Crystal  Case  Theory  Remark  Result
amorphous ZrSiO4  one H2O molecule  r²SCAN on r²SCAN+rVV10 geometries  not checked against measurements; a learned potential made the glass; for the intact gas, which may also react with the glass; in some cells one of the path's saddles is unconfirmed, so the barrier may be too low, or a lower path may be missing  barrier to permeation (highest point of the easiest path through the glass, relative to the free gas, median over 5 cells) 0.74 eV; barrier to diffusion (highest point of the easiest path through the glass, relative to the lowest site, median over 5 cells) 1.64 eV
GeS$_2$ with an amorphous structure  one H2O molecule, one amorphous cell, at the diffusion path's bottleneck, nearest atom 2.45 Å from its center in the gas-free matrix, minimum penetrant–matrix distance H–S 2.22 Å  r²SCAN+rVV10  not checked against measurements; a learned potential made the glass  barrier to permeation (highest point of the easiest path through the glass, relative to the free gas) -0.09 eV; barrier to diffusion (highest point of the easiest path through the glass, relative to the lowest site) 0.54 eV; zero-point correction to the barrier to permeation 0.07 eV
Y$_2$Si$_2$O$_7$ with an amorphous structure  one Ne atom  r²SCAN+rVV10  not checked against measurements; a learned potential made the glass  barrier to permeation (highest point of the easiest path through the glass, relative to the free gas, median over 5 cells) 1.93 eV; barrier to permeation with zero-point energy (highest point of the easiest path through the glass, relative to the free gas, median over 5 cells) 1.97 eV; barrier to diffusion (highest point of the easiest path through the glass, relative to the lowest site, median over 5 cells) 1.96 eV; barrier to diffusion with zero-point energy (highest point of the easiest path through the glass, relative to the lowest site, median over 5 cells) 1.98 eV
amorphous Si$_{44}$O$_{66}$ (SiOₓ, x = 1.5)  one triplet O2 molecule, at one cell's bottleneck, in a ring of 7 Si and 7 O atoms, centred 2.32 Å from the nearest atom of the undisturbed glass, closest contact O to O 2.50 Å  r²SCAN on r²SCAN+rVV10 geometries  not checked against measurements; the glass is a bond-switching model; the search can miss sites where the gas takes an electron or reacts  barrier to permeation (highest point of the easiest path through the glass, relative to the free gas) 0.83 eV; barrier to diffusion (highest point of the easiest path through the glass, relative to the lowest site) 0.92 eV
amorphous As2Se3  one H2O molecule, at one cell's bottleneck, centred 2.43 Å from the nearest atom of the undisturbed glass, closest contact H to Se 2.66 Å  rev-vdW-DF2 on r²SCAN+rVV10 geometries  not checked against measurements; a learned potential made the glass; a lower path may be missing  barrier to permeation (highest point of the easiest path through the glass, relative to the free gas) 0.03 eV; barrier to diffusion (highest point of the easiest path through the glass, relative to the lowest site) 0.63 eV
SiO$_2$ glass of ordinary density modelled by the bond-switching method  one Xe atom  rev-vdW-DF2 on r²SCAN+rVV10 geometries  not checked against measurements; the glass is a bond-switching model  barrier to permeation (highest point of the easiest path through the glass, relative to the free gas, median over 5 cells) 2.48 eV; barrier to diffusion (highest point of the easiest path through the glass, relative to the lowest site, median over 5 cells) 2.62 eV
Na$_2$Si$_2$O$_5$ with an amorphous structure  one triplet O2 molecule, at one cell's bottleneck, in a ring of 2 Na, 5 Si and 7 O atoms, centred 2.02 Å from the nearest atom of the undisturbed glass, closest contact O to O 2.37 Å  PBE0-D3(BJ) on r²SCAN+rVV10 geometries  not checked against measurements; a learned potential made the glass; bonds of the glass change; the search can miss sites where the gas takes an electron or reacts; a lower path may be missing  barrier to permeation (highest point of the easiest path through the glass, relative to the free gas) 1.86 eV; barrier to diffusion (highest point of the easiest path through the glass, relative to the lowest site) 1.90 eV